Calculated properties

Ir(111) (clean surface), N atom (in C2H6N; bonded to 2 C, and to 2 Ir of the surface) of the adsorbed product of the step Ti(NMe2)3* → Ti(NMe2)2* + NMe2* (earlier: Ti(NMe2)4 dissociates at its bond to NMe2), areal coverage of 0.98 per square nanometer by RPBE ΔSCF on r²SCAN+rVV10 geometries (remark: its lab check passed, but had no case like this; the product may have lower forms) => binding energy of the N 1s photoemission line (zero at the Fermi level, calibrated using one measured line) 398.76 eV
bare (100)-oriented germanium surface with asymmetric dimers in a primitive (2×2) pattern, N atom (in C4H12NSi; bonded to 2 C and Si) of the adsorbed product of the step SiH2(NEt2)2 → SiH2(NEt2)* + NEt2*, areal coverage of 0.78 per square nanometer by r²SCAN ΔSCF on r²SCAN+rVV10 geometries (remark: its lab check passed, but had no case like this; the product may have lower forms) => N 1s BE (vs. E_vac of the adsorbate-free surface, one-point calibration to experiment) 402.81 eV
bare NiSi(010), in the setting Pnma, whose b is the shortest axis, N atom (bonded to 2 C and Zr) of intact adsorbed ZrCp(NMe2)3, coverage 0.44 per nm² by RPBE ΔSCF on r²SCAN+rVV10 geometries (remark: its lab check passed, but had no case like this; the thin slab distorts; the surface is metastable, as it has a lower form; partly dissociated, with a bond stretched by over 18%) => binding energy of the N 1s photoemission line (zero at the Fermi level, calibrated using one measured line) 398.04 eV
OH-terminated α-cristobalite SiO2(101) bearing 4.9 single Si–OH groups per square nanometer, N atom (in C8H19MoN2S; bonded to C and Mo; one of 2 alike) of the adsorbed product of the step O-Mo(NtBu)2(NMe2)* + H2S → O-Mo(NtBu)2(SH)* + HNMe2 (earlier: Mo(NtBu)2(NMe2)2 binds at O-H and loses NMe2 as HNMe2), areal coverage of 0.61 per square nanometer by PBEsol ΔSCF on r²SCAN+rVV10 geometries (remark: its lab check passed, but had no case like this; the product may have lower forms) => N 1s BE (vs. E_vac of the adsorbate-free surface, one-point calibration to experiment) 403.13 eV
amorphous Al2O3 with 7.2 OH per nm², N atom (bonded to 2 C and Si) of intact adsorbed SiH2(NEt2)2, coverage 0.45 per nm² by PBEsol ΔSCF on r²SCAN+rVV10 geometries (remark: its lab check passed, but had no case like this; one small patch, and a learned potential made the glass; the surface is metastable, as it has a lower form) => N 1s BE (vs. E_vac of the adsorbate-free surface, one-point calibration to experiment) 403.88 eV
clean (100) surface of TiN, surface N atom (bonded to 5 Ti, and to W of the adsorbate; level with the adsorbate-free surface's top heavy atom) beside intact adsorbed WOCl4, areal coverage of 0.86 per square nanometer by r²SCAN ΔSCF on r²SCAN+rVV10 geometries (remark: its lab check passed, but had no case like this) => binding energy of the N 1s photoemission line (zero at the Fermi level, calibrated using one measured line) 397.73 eV, EB(N 1s) − EB(substrate N 1s) 0.51 eV, initial-state contribution to the substrate-referenced nitrogen 1s binding-energy shift 0.55 eV, N 1s core-level shift from the substrate line (final-state part only) -0.04 eV
Al(111) (clean surface), N atom (bonded to 2 C and Zr, and to Al of the surface; one of 2 alike) of intact adsorbed Zr(NMe2)4, areal coverage of 0.91 per square nanometer by RPBE ΔSCF on r²SCAN+rVV10 geometries (remark: its lab check passed, but had no case like this) => binding energy of the N 1s photoemission line (zero at the Fermi level, calibrated using one measured line) 398.62 eV
amine-functionalized monoclinic HfO2(001) bearing 3.8 bridging NH2 and 3.8 bridging OH groups per square nanometer, N atom (in C8H25N4Sn; bonded to 2 C and Sn; one of 2 alike) of reacted Sn(NMe2)4 (turned into C8H25N4Sn (with H from the slab, on Hf and N)), areal coverage of 0.95 per square nanometer by r²SCAN ΔSCF on r²SCAN+rVV10 geometries (remark: its lab check passed, but had no case like this; the surface is metastable, as it has a lower form; other products may be lower) => N 1s BE (vs. E_vac of the adsorbate-free surface, one-point calibration to experiment) 402.06 eV
dimerized Si(100) (2×1) with a monolayer of F, one on each dimer atom, N atom (bonded to 2 C and Zr; one of 3 alike) of intact adsorbed Zr(NMe2)4, areal coverage of 0.85 per square nanometer by HSE06 ΔSCF on r²SCAN+rVV10 geometries (remark: its lab check passed, but had no case like this; at best metastable, as a reacted form is lower) => N 1s BE (vs. E_vac of the adsorbate-free surface, one-point calibration to experiment) 403.63 eV
bare AlN(10-10), surface N atom (bonded to 3 Al, and to Si of the adsorbate; 0.1 Å above the adsorbate-free surface's top heavy atom) beside intact adsorbed SiH2I2, coverage 1.08 per nm² by r²SCAN ΔSCF on r²SCAN+rVV10 geometries (remark: its lab check passed, but had no case like this; at best metastable, as a reacted form is lower) => N 1s BE (vs. E_vac of the adsorbate-free surface, one-point calibration to experiment) 402.14 eV, EB(N 1s) − EB(substrate N 1s) 1.03 eV, initial-state contribution to the substrate-referenced nitrogen 1s binding-energy shift 0.95 eV, N 1s core-level shift from the substrate line (final-state part only) 0.08 eV
amorphous Ta2O5 with 4.7 OH per nm², N atom (in C4H13N2OTi; bonded to 2 C and Ti) of the adsorbed product of the step O-Ti(NMe2)3* + H2O → O-Ti(NMe2)2(OH)* + HNMe2 (earlier: Ti(NMe2)4 binds at O-H and loses NMe2 as HNMe2), coverage 0.79 per nm² by r²SCAN ΔSCF on r²SCAN+rVV10 geometries (remark: its lab check passed, but had no case like this; one small patch, and a learned potential made the glass; the surface is metastable, as it has a lower form; the product may have lower forms) => N 1s BE (vs. E_vac of the adsorbate-free surface, one-point calibration to experiment) 402.87 eV
hydroxylated m-ZrO2(-111) at a bridging OH coverage of 4.5 nm⁻², N atom (bonded to 2 H and N; donating an H bond to O) of intact adsorbed N2H4, areal coverage of 0.75 per square nanometer by r²SCAN ΔSCF on r²SCAN+rVV10 geometries (remark: its lab check passed, but had no case like this) => N 1s BE (vs. E_vac of the adsorbate-free surface, one-point calibration to experiment) 404.97 eV
amorphous InGaZnO4 with 6.9 OH per nm², N atom (in C8H19N2Ta; bonded to C and Ta) of the adsorbed product of the step O-H* + O-Ta(NtBu)(NEt2)2* → (O)2Ta(NtBu)(NEt2)* + HNEt2 (earlier: Ta(NtBu)(NEt2)3 binds at O-H and loses NEt2 as HNEt2), coverage 0.86 per nm² by r²SCAN ΔSCF on r²SCAN+rVV10 geometries (remark: its lab check passed, but had no case like this; one small patch, and a learned potential made the glass; the surface is metastable, as it has a lower form; the product may have lower forms) => N 1s BE (vs. E_vac of the adsorbate-free surface, one-point calibration to experiment) 400.79 eV
(0001) surface of β-Si3N4 with NH2 and NH coverages of 6.0 and 6.0 nm⁻², surface N atom (bonded to H and Si, and to Si of the adsorbate; donating an H bond to N; level with the adsorbate-free surface's top heavy atom) beside the adsorbed product of the step N-SiH2(NEt2)* + NH2 → N-SiH(NH2)(NEt2)* + H (earlier: SiH2(NEt2)2 binds at N-H and loses NEt2 as HNEt2), areal coverage of 0.67 per square nanometer by PBEsol ΔSCF on r²SCAN+rVV10 geometries (remark: its lab check passed, but had no case like this; the product may have lower forms) => N 1s BE (vs. E_vac of the adsorbate-free surface, one-point calibration to experiment) 401.36 eV, EB(N 1s) − EB(substrate N 1s) 0.81 eV
bare anatase-phase TiO2 (101) substrate, N atom (bonded to 2 H and C, and to Ti of the surface) of intact adsorbed aniline, areal coverage of 0.86 per square nanometer by r²SCAN ΔSCF on r²SCAN+rVV10 geometries => N 1s BE (vs. E_vac of the adsorbate-free surface, one-point calibration to experiment) 405.68 eV
Cu(100) (clean surface), N atom (in H3N2; bonded to H and N, and to 2 Cu of the surface) of the adsorbed product of the step N2H4 → NHNH2* + H* (N2H4 dissociates at a bond to H), areal coverage of 0.99 per square nanometer by r²SCAN ΔSCF on r²SCAN+rVV10 geometries (remark: the product may have lower forms) => binding energy of the N 1s photoemission line (zero at the Fermi level, calibrated using one measured line) 398.71 eV